First-principles data

compound	symmetry	method	result
CaMgSn	F-43m	DFT-r2SCAN	density ρ 3.35 g/cc; ΔE vs. competing phases 94 meV per atom; cohesive energy 2.91 eV per atom
Li3Ba2As4	No. 72	r2SCAN+rVV10	magnetic moment 0.00 Bohr magnetons per atom
Be2MnO4	Cmmm	r2SCAN+U	magnetic moment 0.00 Bohr magnetons per atom
CaY2HfO6	R3	DFT-HSE06	average volume per atom 13.8 Å³/atom
GdFeO3-type CsEuBr3	-	DFT-PBE	magnetic moment 1.40 Bohr magnetons per atom
CsK2Au3Bi2	No. 166	DFT-HSE06	calculated direct band gap 1.39 eV
V3MoO8	No. 65	DFT-r2SCAN	average volume per atom 10.2 Å³/atom
Ba2TaRhSe6	No. 164	DFT-HSE06	calculated direct band gap 0.97 eV